First-principles data

Within DD-RSH-CAM, nitrogen substituting for oxygen in o-HfO2 (Pca2_1, no. 29) (4a site, nearest neighbours 3 Hf + 1 O, d_avg = 2.21 Å) is found to have a nearest-neighbour distance d_NN of N (neighbour: Hf), charge -1 of 2.00 Å and a Δr(N) from the lattice site, q = -1 of 0.04 Å.